{"compound": "CaCoNiSi2", "space_group": "I-4, #82", "method": "r2SCAN", "density of states within about 0.4 eV of the Fermi level [states/eV per atom]": 0.488, "spin polarisation near the Fermi level [%]": 7.71, "largest spin moment on one atom [μB]": 0.948}
{"compound": "Ge2Te3", "space_group": "P-31m", "system": "+1% uniaxial strain along [0001]", "method": "rev-vdW-DF2", "calculated band gap [eV]": 0.00}
{"compound": "Mg12Zn2In3Ga", "space_group": "P-6, #174", "system": "(10-10) plane strained biaxially by +2%", "method": "HSE06", "volume [Å³ per atom]": 21.9}
{"compound": "InPbBi", "space_group": "Cm, #8", "method": "r2SCAN", "volume [Å³ per atom]": 31.0}
{"compound": "KPtH3", "space_group": "P63/mmc, #194", "method": "PBEsol", "lowest optical phonon at the zone centre (negative if imaginary) [cm⁻¹]": 51.86}
{"compound": "Hg5SSeTe3", "space_group": "R3m, #160", "system": "(0001) plane strained biaxially by -0.8%", "method": "Stillinger-Weber (force field)", "energy relative to the unstrained cell [meV/atom]": 0.931, "mean in-plane stress, positive in tension [GPa]": -0.607}
{"compound": "Sc2Zn", "space_group": "I4/mmm, #139", "method": "r2SCAN", "volume [Å³ per atom]": 20.9}
{"compound": "MgTaBi", "space_group": "P4/nmm", "system": "on the lattice of MgHfBi", "method": "PET-OMat-S (machine-learned potential)", "elastic constant C44 [GPa]": 17.09, "Poisson's ratio (Hill average)": 0.320, "longitudinal speed of sound in a polycrystal [km/s]": 2.834, "transverse speed of sound in a polycrystal [km/s]": 1.459, "elastic Debye temperature [K]": 167.4}